Simulation summary

Compound & Symmetry & System & Functional & Result \\
\hline
tetragonal AgCu$_{2}$AuSn$_{2}$ & I4mm & [110]–[001] shear strain: +5.4% & vdW-DF-cx & density of states within about 0.2 eV of the Fermi level 0.310 states/eV per atom; energy relative to the unstrained cell 2.042 meV/atom; shear stress 0.613 GPa \\
cubic ordered PdIn$_{0.5}$Ga$_{0.5}$ & Fm$\bar{3}$m & lattice parameters set to Pd$_{2}$InAl values & HSE & density of states within about 0.2 eV of the Fermi level 0.306 states/eV per atom; mean Fermi velocity 11.25 10⁵ m/s \\
tetragonal Ta$_{2}$Rh & I4/mcm & - & HSEsol & density of states within about 0.2 eV of the Fermi level 0.599 states/eV per atom \\
tetragonal Lu$_{4}$N$_{3}$ & I4/mmm & - & vdW-DF2 & density of states within about 0.2 eV of the Fermi level 0.325 states/eV per atom \\
Hf2SiAs3 & P-4m2 & - & HSE & density of states within about 0.2 eV of the Fermi level 0.225 states/eV per atom \\
CoFe7 & Fm-3m & - & LDA & density of states within about 0.2 eV of the Fermi level 1.516 states/eV per atom; largest spin moment on one atom 0.000 μB \\
cubic RuCo$_{2}$Ga & Fm$\bar{3}$m & lattice parameters set to FeCo$_{2}$Ga values & r²SCAN & density of states within about 0.2 eV of the Fermi level 0.348 states/eV per atom; mean Fermi velocity 6.149 10⁵ m/s; spin polarisation near the Fermi level 1.07 %; largest spin moment on one atom 1.645 μB \\
orthorhombic HfZr$_{2}$TiN$_{4}$ & Pmmm & - & r²SCAN & density of states within about 0.2 eV of the Fermi level 0.346 states/eV per atom \\
tetragonal AgCuSn$_{4}$ & P4/mmm & - & r²SCAN & density of states within about 0.2 eV of the Fermi level 0.443 states/eV per atom \\
alpha′-Ag$_{3}$In & - & [001]–[110] shear strain: +2.25% & r²SCAN & density of states within about 0.2 eV of the Fermi level 0.290 states/eV per atom; mean Fermi velocity 12.65 10⁵ m/s; shear stress 0.371 GPa \\
orthorhombic RhPt$_{5}$ & Cmmm & - & r²SCAN & density of states within about 0.2 eV of the Fermi level 1.787 states/eV per atom \\
GaAl4As3N2 & R3m & - & optPBE-vdW & density of states within about 0.2 eV of the Fermi level 0.093 states/eV per atom \\
monoclinic Ta$_{6}$O & C2/m & +2.4% (001) biaxial strain, out-of-plane dimension fixed & GGA-PBEsol & density of states within about 0.2 eV of the Fermi level 0.529 states/eV per atom; energy relative to the unstrained cell 27.95 meV/atom; mean in-plane stress, positive in tension 11.06 GPa \\
Hf2TiNi & P4mm & - & GGA-PBEsol & density of states within about 0.2 eV of the Fermi level 0.964 states/eV per atom; mean Fermi velocity 2.621 10⁵ m/s; shear modulus (Hill average) 54.40 GPa; Young's modulus (Hill average) 143.7 GPa; elastic constant C11 222.1 GPa; elastic constant C12 76.29 GPa \\
tetragonal Ca$_{2}$MnO$_{2}$Cl$_{2}$ & I4/mmm & - & rVV10 & density of states within about 0.2 eV of the Fermi level 0.346 states/eV per atom; spin polarisation near the Fermi level -51.93 %; largest spin moment on one atom 3.050 μB \\
tetragonal CaIr$_{2}$SiGe & I4mm & - & WC & density of states within about 0.2 eV of the Fermi level 0.275 states/eV per atom \\
hexagonal LiCu$_{6}$In & P$\bar{6}$m2 & - & r²SCAN & density of states within about 0.2 eV of the Fermi level 0.218 states/eV per atom \\
orthorhombic RuIr$_{3}$ & Cmmm & - & HSE & density of states within about 0.2 eV of the Fermi level 0.702 states/eV per atom; mean Fermi velocity 7.946 10⁵ m/s \\
rhombohedral Ti$_{4}$Pt & R$\bar{3}$m & - & rev-vdW-DF2 & density of states within about 0.2 eV of the Fermi level 1.383 states/eV per atom \\
Sr2Ir2GaGe & P4mm & - & GGA-PBEsol & density of states within about 0.2 eV of the Fermi level 0.511 states/eV per atom; shear modulus (Hill average) 37.92 GPa; Young's modulus (Hill average) 91.46 GPa; elastic constant C11 151.3 GPa; elastic constant C12 42.34 GPa; elastic constant C13 27.51 GPa \\
trigonal VSnS$_{2}$Se$_{2}$ & P$\bar{3}$m1 & lattice parameters set to NbSnS$_{2}$Se$_{2}$ values & rVV10+SOC & density of states within about 0.2 eV of the Fermi level 0.349 states/eV per atom; largest spin moment on one atom 1.239 μB; largest orbital moment on one atom, in size 0.019 μB \\
orthorhombic LaPdZn$_{2}$Al & Imm2 & - & GGA-PBEsol & density of states within about 0.2 eV of the Fermi level 0.678 states/eV per atom; shear modulus (Hill average) 21.34 GPa; Young's modulus (Hill average) 59.21 GPa; Poisson's ratio (Hill average) 0.388; longitudinal speed of sound in a polycrystal 4.082 km/s; transverse speed of sound in a polycrystal 1.748 km/s \\
Li7P & Fm-3m & - & MN15-L & density of states within about 0.2 eV of the Fermi level 0.413 states/eV per atom \\
tetragonal Hf$_{2}$GaSb$_{3}$ & P$\bar{4}$m2 & at 6 GPa & vdW-DF3-opt2 & density of states within about 0.2 eV of the Fermi level 0.355 states/eV per atom \\